Computed values

## cadmium mercury sulfide (CdHg2S3) (I-4m2), (100) slab, 8.3-Å-thick slab
HSE results
calculated band gap: 1.77 eV

## LaYPS(11-20) surface (R3m), 4.0-Å-thick slab
r2SCAN+D3(BJ)+SOC results
calculated band gap: 0.00 eV

## lithium barium calcium phosphide (Li2BaCaP2) (P-3m1), (11-20) slab, 11.0-Å-thick slab
sX-LDA results
calculated band gap: 1.29 eV

## Y6C3Br4Cl2 (P-1)
SG4 results
calculated band gap: 0.82 eV

## Ca3Nb3Ir6Al2Zn (F222)
HSE results
calculated band gap: 0.00 eV

## SrPd2Al intermetallic (Pmmn), (010) slab, 10.3-Å-thick slab
mBEEF results
calculated band gap: 0.00 eV

## hafnium titanium telluride (HfTiTe4) (Imma)
HSE results
calculated band gap: 0.00 eV

## Mg3RhCu2 intermetallic (P-3m1), (10-10) slab, 3.8-Å-thick slab
r²SCAN results
calculated band gap: 0.00 eV

## LiNbO2 (R3m), (11-20) surface, 7.2 Å film
HSE results
calculated band gap: 1.02 eV

## strontium gold phosphide (SrAuP) (Cmc2_1), (100) slab, 12.0-Å-thick slab
MS1 results
calculated band gap: 0.71 eV

## indium gallium phosphide (InGaP2) (Cmmm)
r2SCANh results
calculated band gap: 1.96 eV
experimental value: Ga0.5In0.5P (alloy, F-43m): band gap = 1.9 eV (298 K, direct, random alloy (disordered Ga/In))

## calcium indium nitride (Ca3InN3) (P6_3/m), (0001) slab, 5.0-Å-thick slab
HISS+SOC results
calculated band gap: 2.39 eV

## monazite-type SrSeO4
LAK results
calculated band gap: 4.89 eV

## Sc2Sb2Se3Te3 (Cm), freestanding sheet, 3 layers thick
r2SCAN+rVV10 results
calculated band gap: 0.00 eV

## CdIn2GeAs4 (I-42m), (100) surface, 9.0 Å film
HSE results
calculated band gap: 0.90 eV

## InSbS3 (C2/m), freestanding sheet, thickness 1 layer
r2SCAN+D3(BJ)-ATM results
calculated band gap: 1.52 eV